DFT results

We ran rev-vdW-DF2 on the reaction RuCp(CO)2* → Ru(CO)2* + (Cp)* on Ru(10-15) (remark: this method puts whole depositions too far uphill) and found that its reaction energy (each species adsorbed separately) is -0.28 eV. When the reaction of an adsorbed hydrogen atom with TiF₄* to produce surface-bound TiF₃ and HF species on the Si-terminated C49-TiSi₂(021) facet (unit cell with a < c < b) is calculated with r2SCAN+rVV10//rev-vdW-DF2 (remark: this method puts whole depositions too far uphill; the surface itself rearranges), the reaction energy (each species adsorbed separately) is 0.51 eV. We ran RPBE//rev-vdW-DF2 on the surface reaction cyclo[C(CHCH)CHCHCHCH](ads) → cyclo[C(CHC)CHCHCHCH](ads) + H(ads) on Rh(111) (remark: not checked against measurements) and found that its reaction energy (each species adsorbed separately) is 0.02 eV. We ran rev-vdW-DF2//r2SCAN+rVV10 on the reaction Mo(NtBu)2(NMe2)2 → Mo(NtBu)2(NMe2)* + NMe2* (Mo(NtBu)2(NMe2)2 = bis(tert-butylimido)bis(dimethylamido)molybdenum) at a full inhibitor layer of butanethiol (bound by BuSH → C4H9* + S* + ½ H2; 2.7 per nm²) on clean W(110) (A = 1.48 nm² per cell) (remark: not checked against measurements; the inhibitors move aside, over an unknown barrier) and found that its reaction energy (from the separated reactants to the adsorbed products) is 0.24 eV. When the reaction O-H* + MoO2(acac)2 → O-MoO2(acac)* + Hacac (MoO2(acac)2 = bis(acetylacetonato)dioxomolybdenum) on amorphous WO3 with 4.1 OH per nm² (a model of tungsten's native oxide) (1.46 nm² cell) is calculated with HSE06-D3(BJ)//r2SCAN+rVV10 (remark: not checked against measurements; one patch of a glass that a learned potential made), the reaction energy (from the separated reactants to the separated products) is -0.97 eV. When the reaction Ru(C6H6)(chd) → Ru(C6H6)* + chd (Ru(C6H6)(chd) = (benzene)(1,3-cyclohexadiene)ruthenium) at a full inhibitor layer of (dimethylamino)trimethylsilane (bound by SiMe3(NMe2) + H* → SiC3H9* + C2H7N; 2.8 per nm²) on amorphous SiO2 with 4.1 OH per nm² (1.45 nm² cell) is calculated with optB88-vdW//r2SCAN+rVV10 (remark: not checked against measurements; a spectator ligand has slipped on or left its metal; one patch of a glass that a learned potential made; the slab has a lower form), the reaction energy (from the separated reactants to the separated products) is 3.11 eV. We ran r2SCAN+rVV10//rev-vdW-DF2 on the bond scission of adsorbed CH₃CCCCH₂ that gives CH₃CCCCH* and H* on molybdenum (110) (remark: not checked against measurements) and found that its reaction energy (each species adsorbed separately) is -0.86 eV. We ran RPBE//rev-vdW-DF2 on the reaction SiIOCH(CH2N(CH3)2)(CH3)* → dmap* + SiI* on Si-terminated NiSi2(111) (dmap: 1-dimethylamino-2-propoxide) (remark: not checked against measurements) and found that its reaction energy (each species adsorbed separately) is -0.40 eV. We ran optB88-vdW//r2SCAN+rVV10 on the reaction Cl* + SiHCl3 → H* + SiCl4 on Cl-capped silicon (100)-(2×1) surface, one Cl on each atom of the dimers (A = 1.18 nm² per cell) (remark: not checked against measurements) and found that its reaction energy (from the separated reactants to the adsorbed products) is -0.37 eV, its reaction energy (from the separated reactants to the separated products) is 0.07 eV and its desorption energy of the gaseous product is 0.44 eV. When the reaction MoCl5 → MoCl4* + Cl* (dissociative adsorption) on uncovered TiN(100) surface (A = 1.16 nm² per surface cell) is calculated with r2SCAN+rVV10 (remark: not checked against measurements), the reaction energy (from the separated reactants to the product) is -6.79 eV. We ran r2SCAN+rVV10 on the reaction HfCp2Cl2 → Hf(C5H5)2Cl* + Cl* (HfCp2Cl2 = dichlorobis(cyclopentadienyl)hafnium) on OH-terminated amorphous HfO₂ (6.7 OH nm⁻²) (A = 1.19 nm² per cell) (remark: not checked against measurements; one patch of a glass that a learned potential made) and found that its reaction energy (from the separated reactants to the adsorbed products) is -1.45 eV. When the etch step (*Ge)2(*GeCl)GeCl + H(g) → (*Ge)2GeHCl + *GeCl• (H• breaking the Ge-Ge dimer bond) on Ge(100)-(2×1) slab fully Cl-capped at the dimers, one Cl per dimer atom (surface area of 1.28 nm² per cell) is calculated with HSE06-D3(BJ)//r2SCAN+rVV10 (remark: not checked against measurements), the reaction energy (from the separated reactants to the product) is -1.36 eV. When the reaction Si-Si + NH3 → Si-NH2 + H-Si of one molecule with one Si-Si bond in amorphous SiO_x (x = 1.5) in a supercell of composition Si₄₄O₆₆ (representative site, bond length 2.33 Å, first shell of attacked Si: 3 O + 1 Si, first shell of leaving Si: 1 O + 3 Si at 104°, 108°, 114° to the bond) is calculated with rev-vdW-DF2 on r2SCAN+rVV10 geometries (remark: the same calculation in r2SCAN+rVV10 missed its lab check on reaction energies; the glass is a bond-switching model), the reaction energy (from the free gas and the empty glass, negative if favourable) is 0.26 eV. When the reaction cod* → cyclo[CH2CH2CHCHCH2CHCHCH]* + H* on Al-terminated θ-CuAl2(001) (cod: 1,5-cyclooctadiene) is calculated with RPBE//rev-vdW-DF2 (remark: not checked against measurements), the reaction energy (each species adsorbed separately) is 0.51 eV. We ran r2SCAN+rVV10 on the reaction O-H* + HfCpCl3 → O-Hf(C5H5)Cl2* + HCl (HfCpCl3 = trichloro(cyclopentadienyl)hafnium) on OH- and NH-terminated β-Si₃N₄(0001) (6.0 OH/nm², 6.0 NH/nm²) (A = 1.50 nm² per cell) (remark: not checked against measurements; the gaseous product is hardly bound there; the slab has a lower form) and found that its reaction energy (from the separated reactants to the adsorbed products) is -0.10 eV. When the decomposition of adsorbed cyclo[CH(SiCl₂)CHCHCHCH] into the adsorbates cyclo[CH(SiCl)CHCHCHCH] and Cl on ScSi(010) terminated by Sc and Si (unit cell with c < a < b) is calculated with r2SCAN+rVV10//rev-vdW-DF2 (remark: not checked against measurements; the program warned about an electronic state), the reaction energy (each species adsorbed separately) is 0.19 eV.